compound, case, theory, remark, thermochemical threshold at 0 K [eV]
gas-phase dissociative electron attachment e⁻ + InMe(dmp) → InMe⁻ + dmp, dmp: 3-dimethylaminopropyl, B2GP-PLYP-D3(BJ)//ωB97X-D3(BJ), not checked against measurements, 1.41
the gas-phase dissociative ionization e⁻ + GaMe2(Me-amd) → GaMe2⁺ + Me-amd + 2 e⁻, "Me-amd: N,N'-dimethylacetamidinato", B2GP-PLYP-D3(BJ)//ωB97X-D3(BJ), not checked against measurements, 10.23
ionizing electron collision that splits a free YH molecule to give H + Y⁺ + 2e, -, B2GP-PLYP-D3(BJ)//ωB97X-D3(BJ), not checked against measurements; a ground state's spin is unsure, 8.86
gas-phase ion-pair formation e⁻ + ZnEt(NMe2) → Zn(NMe2)⁻ + C2H5⁺ + e⁻, -, ωB97M-V//ωB97X-D3(BJ), not checked against measurements, 9.56
H⁺ ejection from gaseous CHF=CH under electron impact (products: CHFC + H⁺ + 2 e⁻), parent molecule: 2-fluorovinyl radical, B2GP-PLYP-D3(BJ)//ωB97X-D3(BJ), not checked against measurements, 17.65
appearance of Cl⁺ from gaseous SiClBr2I under electron impact (co-products: SiBr2I + 2 e⁻), -, ωB97M-V//ωB97X-D3(BJ), not checked against measurements, 17.48
the gas-phase dissociative electron attachment e⁻ + Ru(allyl)Cl(CO)2 → Ru(allyl)(CO)2 + Cl⁻, -, B2GP-PLYP-D3(BJ)//ωB97X-D3(BJ), not checked against measurements, -0.34
the gas-phase dissociative ionization e⁻ + NiF(dmamp) → NiF + dmamp⁺ (rearranged) + 2 e⁻, dmamp: 1-dimethylamino-2-methyl-2-propoxo, r²SCAN-D4//ωB97X-D3(BJ), not checked against measurements; an electronic state is unsure, 9.70